First-principles data

When the (001) In4 Rh1 surface (space group P4/mmm, no. 123) (17.9 Å slab) is calculated with TASK, the density of states within about 0.2 eV of the Fermi level is 0.420 states/eV per atom.

When Au1 Ni8 Pt8 Sc4 Zn3 (space group Fmm2, no. 42) is calculated with DFT (PBEsol), the energy of formation is -0.60 eV per atom.

When S2 Sc6 Te3 (space group C2, no. 5) is calculated with hybrid DFT (HSE06) (remark: doubtful: the cell and its end members may not have kept one structure), the energy of mixing from Sc6S5 and Sc6Te5 in the C2/m structure is 33.31 meV/atom.

When the (112̄0) Hg1 S3 Se1 Zn3 surface (space group R3m, no. 160) (9.8 Å slab) is calculated with BEEF-vdW, the electron affinity is 4.50 eV.

When a neutral Mg vacancy (8-fold site) in Mg4Au3Ga (space group P4/mmm) (32-atom cell, from the pure elements) is calculated with rMS-RPBEl (remark: doubtful: it includes the strain energy of another functional's geometry), the defect formation energy is 1.76 eV.

We ran SevenNet-0 (machine-learned potential) on Ag1 Hg1 Rb1 Se2 (space group C2/m, no. 12) (remark: doubtful: it relaxed to a cell whose proportions differ from the given one's by over 8%) and found that its lowest optical phonon at the zone centre (negative if imaginary) is 19.13 cm⁻¹.

We ran HISS+SOC on C1 N4 Si2 (space group Aea2, no. 41) and found that its theoretical widest gap near the Fermi level is 6.468 eV and its theoretical gap between filled and empty levels is 6.468 eV.

When Br2 Cl6 Nb1 Ta1 (space group C2, no. 5) is calculated with OFR2 (remark: doubtful: it includes the strain energy of another functional's geometry), the energy of formation is -1.41 eV per atom.

We ran r²SCAN+SOC on a neutral Au-on-Pd antisite (site 3 of 3) in Pd5Au (space group C2/m) (36-atom cell, Au-rich) (remark: doubtful: it includes the strain energy of another functional's geometry) and found that its defect formation energy is -0.22 eV.

When the (112̄0) Be2 Mg1 P2 surface (space group P3̄m1, no. 164) (12.7 Å slab) is calculated with PBEsol+D3(BJ), the ionization potential is 4.69 eV.

We ran DFT (PBEsol) on Ag5 Au6 In1 (space group Immm, no. 71) and found that its volume is 17.1 Å³ per atom.

When neutral antisite Se on the Mo sublattice (next to 6 S) in Mo3 S4 Se4 W1 (space group P6̄m2, no. 187) (simulation box of 36 atoms) is calculated with DD-PBE0, the theoretical gap between filled and empty levels is 0.000 eV.

When SrCa2Zn2Si2 (space group R-3m) is calculated with DFT (PBEsol), the energy of formation is -0.40 eV per atom.

When the (110) Co2 Ni1 Y3 surface (space group P4/mmm, no. 123) (9.4 Å slab) is calculated with DFT (r2SCAN), the mean distance to the nearest neighbour is 2.791 Å, the distance between the film's outermost nuclei is 7.292 Å and the shortest distance between two atoms is 2.714 Å.

We ran hybrid DFT (HSE06) on Nb3 S10 Ta1 (space group P1, no. 1) (remark: doubtful: it includes the strain energy of another functional's geometry) and found that its energy of mixing from Ta2S5 and Nb2S5 in the C2/c structure is 0.846 meV/atom.

When a substitutional Li impurity at the Cu site (5-fold site) in Cu3 In1 Sn4 Sr2 (space group P4̄m2, no. 115) (1/12 substitution) is calculated with hybrid DFT (HSE06), the substitution energy is -0.25 eV.